Computed values

LDA predicts that a two-dimensional crystal of GeSiO3 (No. 148) (layer number N = 1) has a hole effective mass mh* harmonically averaged over directions of 1.614 m0.

PBEsol gives Al5In3P4As2Sb2 (No. 8) a hole effective mass mh* harmonically averaged over directions of 0.204 m0 and a mixing energy relative to In4P2AsSb and Al4P2AsSb in the Pm structure of 10.81 meV per atom.